| Compound | Symmetry | Method | Remark | Formation enthalpy [eV atom⁻¹] |
|---|---|---|---|---|
| AuGaSc | Pnma | PET-MAD-S 1.6 (machine-learned potential) | - | -0.8 |
| AuBa8Cu3Ir4 | R3m | LDA | doubtful: it includes the strain energy of another functional's geometry | 0.0 |
| monoclinic LaO4Ta | - | SevenNet-0 (machine-learned potential) | - | -3.3 |
| Ga2MgN8P2Zn3 | P1 | PET-OMAD-S+D3(BJ) (machine-learned potential) | - | -0.7 |
| Cd2Ge2Sr | I4/mmm | r²SCAN+SOC | - | -0.4 |
| CsLi3S12Ta4 | Im-3 | TM | doubtful: it includes the strain energy of another functional's geometry | -1.0 |
| AlLaMgPd2 | P4/nmm | r²SCAN+rVV10 | - | -0.8 |
| CaGa3Ir | I4mm | PET-MAD-S 1.6 (machine-learned potential) | - | -0.6 |
| Cl4I2K2Mn | I4/mmm | r²SCAN | - | -1.5 |
| AsSb3Se8 | Cm | rev-vdW-DF2 | - | -0.2 |
| HfNb2MoC4 | C2/m | GGA-PBEsol | - | -0.6 |
| Mo10Ta2Ti3W | Pmmm | MS1 | doubtful: it includes the strain energy of another functional's geometry | -0.1 |
| At3La | Cmcm | r²SCAN+D4 | - | -1.8 |
| CaO4Sr3 | Pm-3m | GGA-PBEsol | - | -2.9 |
| Ga2IrSr2 | C2/m | PET-OMat-S (machine-learned potential) | - | -0.5 |
| Au2CuSr | R-3m | HSE | doubtful: it includes the strain energy of another functional's geometry | -0.4 |
| CV3 | Pnma | r²SCAN+rVV10 | - | -0.4 |
| Sc2Ru3Al | Cmmm | GGA-PBEsol | - | -0.5 |
| PbSbO2Cl | Cmcm | GGA-PBEsol | - | -1.3 |
| β-NOTa | - | SOGGA | - | -2.0 |
| GeP2 | Pa-3 | GGA-PBEsol | - | 0.0 |
| SeTi3 | Pm-3n | LDA+SOC | doubtful: it includes the strain energy of another functional's geometry | -0.5 |
| Al4Ga4S4SeTe3 | P3m1 | PET-OMat-S+D3(BJ) (machine-learned potential) | - | -0.6 |
| Cs2InBr3Cl2 | Cm | WC | doubtful: it includes the strain energy of another functional's geometry | -1.6 |
| LaYSiO5 | Pc | GGA-PBEsol | - | -3.4 |
| Ag8LaZn4 | I4/mmm | GGA-PBEsol | - | -0.2 |
| At6Rb2Te | I4/m | HSE | - | -1.1 |
| SeSi2TeZr2 | P4mm | HSE | - | -1.1 |
| AgNi12Sn3 | P4/mmm | HSE | doubtful | -0.1 |
| Pd2PtSc3Sn3 | P-6 | GGA-PBEsol | - | -1.0 |
| InLa3Mg3Pd2 | P-62m | SevenNet-l3i5 (machine-learned potential) | - | -0.6 |
| InIrY4 | F-43m | MACE-MPA-0 (machine-learned potential) | - | -0.6 |